crystal; symmetry; functional; result
Hf3RuRh4; No. 55; r²SCAN; calculated bandgap energy 0.0 eV
Tb4ZnSi3; No. 25; the RPA on the bulk modulus (on r²SCAN's orbitals); RPA bulk modulus 88 GPa
Ti4NbIn3; No. 139; r²SCAN; formation energy from the elements -0.2 eV per atom
Ni2CrS4; No. 8; r²SCAN; "highest magnetic moment on any atom 2.53 μB; J_s 0.22 T; magnitude of the spin polarization at the Fermi level 57 %"